Calculated properties

At the DFT-PBEsol level, V$_4$GaSiN$_2$ (space group P-6m2) shows a ρ(300 K) of 44.6 μΩ cm.
According to DFT-PBEsol, ScNiSn (space group P6$_3$mc) has a ρ(300 K) of 42.5 μΩ cm.
At the DFT-PBEsol level, Ta$_5$WN$_6$ (space group P-6) shows a ρ(300 K) of 43.9 μΩ cm.
According to DFT-PBEsol, MgNbCu$_4$ (space group F-43m) (on the lattice of MgZrCu4) has a ρ(300 K) of 54.2 μΩ cm.
According to DFT (r2SCAN), Nb$_3$AlC$_2$ (space group P6$_3$/mmc) has a ρ(300 K) of 58.8 μΩ cm.
At the DFT-PBEsol level, Pt$_2$CuAl (space group I4/mmm) shows a ρ(300 K) of 4.2 μΩ cm.
According to DFT (r2SCAN), MgTa$_2$C (space group R-3m) has a ρ(300 K) of 32.6 μΩ cm.
At the DFT (r2SCAN) level, Ag$_3$Cu (space group Pmm2) shows a ρ(300 K) of 3.1 μΩ cm.
According to DFT (r2SCAN), Ti$_2$TaC$_3$ (space group Immm) has a ρ(300 K) of 15.5 μΩ cm.
At the DFT (r2SCAN) level, Mg5Zn (space group P-62m) shows a ρ(300 K) of 8.1 μΩ cm.
According to DFT (r2SCAN), V$_4$GaGe (space group P4/mmm) has a ρ(300 K) of 35.4 μΩ cm.
At the DFT (r2SCAN) level, Ta$_2$Pd (space group I4/mcm) shows a ρ(300 K) of 68.6 μΩ cm.
According to DFT-PBEsol, Ta$_2$SiGe$_3$ (space group C2) has a ρ(300 K) of 32.1 μΩ cm. When TaGe1.5Si0.5 (alloy, P6222) is measured, the resistivity is 46 μΩ cm (298 K).
At the DFT (r2SCAN) level, Zr$_2$PdCu$_3$Al$_2$ (space group P3m1) shows a ρ(300 K) of 28.5 μΩ cm.
At the DFT (r2SCAN) level, Ta$_2$PtPd (space group Cmmm) shows a ρ(300 K) of 13.5 μΩ cm.
At the DFT (r2SCAN) level, Ru$_7$Rh (space group Fm-3m) shows a ρ(300 K) of 9.0 μΩ cm.
According to DFT-PBEsol, Mg$_2$ZrRh$_4$In (space group P4/mmm) has a ρ(300 K) of 7.0 μΩ cm.
According to DFT-PBEsol, V$_2$TaIr (space group P4$_2$/mmc) has a ρ(300 K) of 34.4 μΩ cm.
According to DFT (r2SCAN), rock-salt TaC (space group Fm-3m) (+1.5% shear strain between [001] and [110]) (remark: doubtful) has a ρ(300 K) of 19.8 μΩ cm. When unstrained TaC (fcc, Fm-3m) is measured, the resistivity is 30 μΩ cm (pyrolytic deposit).
At the DFT (r2SCAN) level, VW (space group P4/nmm) shows a ρ(300 K) of 9.4 μΩ cm.
At the DFT-PBEsol level, Cu$_6$InSb (space group P-6m2) shows a ρ(300 K) of 9.9 μΩ cm.
According to DFT (r2SCAN), MoAgPt (space group I4mm) has a ρ(300 K) of 22.6 μΩ cm.
At the DFT-PBEsol level, SrCdSi (space group I-4m2) shows a ρ(300 K) of 62.4 μΩ cm.
According to DFT-PBEsol, TiWGe (space group I4mm) has a ρ(300 K) of 41.7 μΩ cm.
At the DFT (r2SCAN) level, Ta$_6$CN$_5$ (space group R32) shows a ρ(300 K) of 28.2 μΩ cm.
At the DFT-PBEsol level, AlB2-type ScB$_2$ (space group P6/mmm) shows a ρ(300 K) of 7.6 μΩ cm. When it is measured, the resistivity is 55 μΩ cm.
According to DFT-PBEsol, CuNi$_4$Al$_5$ (space group P4/mmm) has a ρ(300 K) of 6.8 μΩ cm.
According to DFT-PBEsol, IrPd (space group P-6m2) has a ρ(300 K) of 20.2 μΩ cm.
At the DFT (r2SCAN) level, TaWRu (space group Amm2) shows a ρ(300 K) of 46.7 μΩ cm.
At the DFT-PBEsol level, La$_2$RhGa (space group Amm2) shows a ρ(300 K) of 105.1 μΩ cm.
At the DFT-PBEsol level, Nb$_5$TaIr$_2$ (space group P-4m2) shows a ρ(300 K) of 39.1 μΩ cm.
At the DFT (r2SCAN) level, BaRhNiGa2 (space group I-4m2) shows a ρ(300 K) of 27.2 μΩ cm.